Calculated properties

Crystal; Symmetry; Theory; ωln [meV]; Clean-limit London penetration depth (r2SCAN) [nm]; Clean-limit coherence length (r2SCAN) [nm]; Superconducting gap variation over the Fermi surface (r2SCAN) [%]; Twice the first moment of the Eliashberg function α²F(ω) in r2SCAN [meV²]
Rh3Hf3Ge2Si; P-62m; DFT-r2SCAN; 10.3; 95; 38; 109; 173